Q: What does r²SCAN on r²SCAN+rVV10 geometries give for a surface Zn atom (bonded to 3 O, and to F of the adsorbate; 1.0 Å below the adsorbate-free surface's top heavy atom; one of 3 alike) beside reacted MoF6 (split into F5MoO (with O from the slab, on Zn) and F (on Zn)) on bare wurtzite ZnO(10-10) (coverage 0.75 per nm²) (remark: other products may be lower)?
A: The Bader charge of Zn (ground state) is 1.30 e, the Bader charge of Zn (with the core hole, counting its charge) is 1.90 e and the range of the initial-state Zn 2p3/2 shifts over the like atoms (highest less lowest) is 0.43 eV.

Task: estimate the r2SCAN result for a vacant selenium site (Va_Se) in zinc-blende ZnSe (charge 0, atom: Zn with 3 Se at 2.52 to 2.60 Å and 2 Zn at 2.92 to 2.93 Å, 1.9 Å from the defect) (remark: the vacancy's electrons may be shared out unevenly).
Answer: Bader charge of Zn (ground state) 0.55 e and change in the Bader charge of Zn (from the perfect crystal) -0.25 e